Crystal	Case	Method	Remark	Result
amorphous SiO2 surface bearing 4.1 OH per square nanometre	etch step (*O)2SiF2 + HF(g) → (*O)SiF3 + *OH (HF breaking the Si-O back bond, with a neighbouring group of the surface as the proton's relay; once the site has reacted with 1 HF), initial Si site coordination: 2 F at 1.57/1.58 Å + 2 O at 1.59/1.61 Å, A_cell = 1.45 nm²	rev-vdW-DF2//r2SCAN+rVV10	not checked against measurements; one patch of a glass that a learned potential made; one site of one small amorphous model; the surface is metastable, as it has a lower form	energy of adsorption before the reaction step (negative if bound) -0.61 eV; ΔE_rxn (separated reactants → product) -0.36 eV; reaction energy from the separated reactants to the product, at the best site found -0.62 eV
clean TiN (100) facet	tetrakis(dimethylamido)zirconium adsorbed on a full inhibitor layer of acetylacetone (enol) (bound by Hacac → C5H7O2* + ½ H2; 3.4 per nm²), 1.78 nm² of surface per supercell	rev-vdW-DF2//r2SCAN+rVV10	not checked against measurements; its electronic state is in doubt	energy of molecular adsorption, with negative values meaning bound -0.60 eV
one Hf atom on unsupported monolayer h-BN with a di-vacancy defect	-	HSE06+rVV10 on r2SCAN+rVV10 geometries	not checked against measurements; leaving the opening costs more	through-plane migration barrier across the sheet from the landing site 1.13 eV
gas-phase reaction ReCp(CO)2(PF3) → ReCp(CO)2 + PF3	-	a collision-limit estimate on PBE0-D3(BJ)	not checked against measurements	log10 k_∞ (s⁻¹), upper bound, 200 °C -13.4; log10 k_∞ (s⁻¹), upper bound, 300 °C -7.7; log10 k_∞ (s⁻¹), upper bound, 400 °C -3.8